Calculated properties

| compound | system | functional | remark | energy of the heaped or upright form less the flat-lying form [eV] |
|---|---|---|---|---|
| 6-atom Ag cluster on the bare α-Al₂O₃(0001) surface | before reaction with the surface | r²SCAN+rVV10 | this method missed its lab check; the flat form isn't level | 0.37 |
| 2-atom Cu cluster on TiN(111) terminated by a complete F layer at the positions of the next N layer | before reaction with the surface | RPBE | the same calculation in r2SCAN+rVV10 missed its lab check; an idealized termination | -0.02 |
| Cu_5 on the α-cristobalite SiO₂(101) surface, surface Cl concentration 4.9 nm⁻² | before reaction with the surface | DFT (PBEsol) | the same calculation in r2SCAN+rVV10 missed its lab check; the program warned about an electronic state; the flat form isn't level | -0.48 |
| Ta4 cluster adsorbed on monolayer MoS₂ | before reaction with the surface | rev-vdW-DF2 | the same calculation in r2SCAN+rVV10 missed its lab check; rests on an intact structure that is metastable against reacting with the surface | -1.47 |
| 4-atom Ta cluster on clean Si(100), p(2×2) asymmetric-dimer reconstruction | before reaction with the surface | r²SCAN+rVV10 | this method missed its lab check; an atom lies within the surface; may include a change of the surface itself; the flat form isn't level | 2.02 |
| Ni_5 on clean Ta-terminated θ-TaN(0001) | before reaction with the surface | r²SCAN+rVV10 | this method missed its lab check; the slab's magnetism may be an artefact | 1.90 |
| a 3-atom Al cluster on Cu(100) | unreacted with the surface | RPBE | the same calculation in r2SCAN+rVV10 missed its lab check | 1.16 |